Calculated properties

amorphous In-Ga oxide (In:Ga = 1:2), Ga atom (bonded to 5 O at 1.85 to 2.10 Å), defect-free, quenched sample 7
functional: HSE06 on r2SCAN geometries
remark: such values missed their lab check; a learned potential made the glass
quadrupole coupling C_Q of ⁷¹Ga: -29.5 MHz

amorphous Ga-Zn-O with Ga:Zn = 1:1, Ga atom (bonded to 4 O; 3.37 Å from the defect) at interstitial H (charge -1; as a hydroxyl; nearest metals Ga at 2.3 Å, Zn at 2.4 Å, Zn at 2.6 Å, Zn at 2.7 Å and Zn at 2.9 Å)
functional: HSE06 on r2SCAN geometries
remark: such values missed their lab check; a learned potential made the glass; metals trap two of the electrons; the sign means little, as η is near 1
quadrupole coupling C_Q of ⁷¹Ga: 8.8 MHz

amorphous Ga-Zn-O with Ga:Zn = 5:1, Ga atom (bonded to 4 O; 2.15 Å from the defect) at an O vacancy (charge +2; the missing O was bonded to 2 Ga and 1 Zn; nearest metals Ga at 2.1 Å, Ga at 2.5 Å, Zn at 2.6 Å, Ga at 2.9 Å and Ga at 3.3 Å)
functional: r2SCAN
remark: such values missed their lab check; a learned potential made the glass; includes a lasting rearrangement of the glass
quadrupole coupling C_Q of ⁷¹Ga: -8.1 MHz
field-gradient asymmetry η: 0.81

amorphous In-Ga-Zn oxide (In:Ga:Zn = 1:1:2), Ga atom (bonded to 4 O; 3.43 Å from the defect) at an O vacancy with one H 4.8 Å away (charge -1; as H on metal; the missing O was bonded to 1 In and 2 Zn; the metals nearest to the vacant site are In at 1.4 Å, Zn at 2.0 Å, Zn at 2.5 Å, Zn at 3.1 Å and Zn at 3.3 Å)
functional: HSE06 on r2SCAN geometries
remark: such values missed their lab check; a learned potential made the glass; metals trap two of the electrons, and in HSE06 such forms are almost never as stable as charge +1
quadrupole coupling C_Q of ⁷¹Ga: 11.6 MHz